Simulation summary

Ti4MoWAl6 [C2/m]
functional: DFT (PBEsol)
average volume per atom: 15 Å^3/atom